Computed values

Q: What does GGA-PBEsol give for vanadium-site gadolinium in tetragonal ZnV2O4 (substitution level 1/8) (remark: not the ground state)?
A: The electronic density of states near the Fermi level (within about 0.4 eV) is 0.559 states/eV per atom, the spin polarization near the Fermi level is 73.24 %, the total spin moment per cell is 20.8 μ_B and the max. atomic spin moment ms is 6.756 μ_B.

Task: estimate the HSE12 result for a neutral Ru vacancy in Ti3RuCu2 (P4/mmm) (24-atom cell).
Answer: electronic density of states near the Fermi level (within about 0.4 eV) 0.475 states/eV per atom, spin polarization near the Fermi level -6.38 % and max. atomic spin moment ms 1.105 μ_B

Task: estimate the r²SCAN result for phosphorus-site arsenic in strontium iron phosphide SrFe2P4 (No. 139) (substitution level 1/16).
Answer: electronic density of states near the Fermi level (within about 0.4 eV) 0.528 states/eV per atom

Task: estimate the r²SCAN result for tin-site indium (site 2 of 2) in silver tin antimonide AgSn2Sb3 (No. 9) (substitution level 1/12).
Answer: electronic density of states near the Fermi level (within about 0.4 eV) 0.194 states/eV per atom

Task: estimate the GGA-PBEsol result for the magnesium cadmium mercury selenide MgCdHg2Se4 (No. 99).
Answer: electronic density of states near the Fermi level (within about 0.4 eV) 0.351 states/eV per atom

Q: What does HSE06 give for niobium-site hafnium (4-fold site) in barium niobium oxide Ba2Nb5O9 (No. 123) (Hf doping level: 10%)?
A: The electronic density of states near the Fermi level (within about 0.4 eV) is 0.136 states/eV per atom.

Task: estimate the GGA-PBEsol result for aluminum-site gallium in CrPt2Al intermetallic (No. 123) (Ga doping level: 25%).
Answer: electronic density of states near the Fermi level (within about 0.4 eV) 0.598 states/eV per atom, spin polarization near the Fermi level 41.05 %, total spin moment per cell 14.23 μ_B and max. atomic spin moment ms 3.125 μ_B

Q: What does MS0 give for a neutral Ag-on-Pd antisite (site 1 of 4) in FePd9Ag2 (P4/mmm) (24-atom cell)?
A: The electronic density of states near the Fermi level (within about 0.4 eV) is 0.776 states/eV per atom, the spin polarization near the Fermi level is -25.26 %, the total spin moment per cell is 11.29 μ_B and the max. atomic spin moment ms is 3.462 μ_B.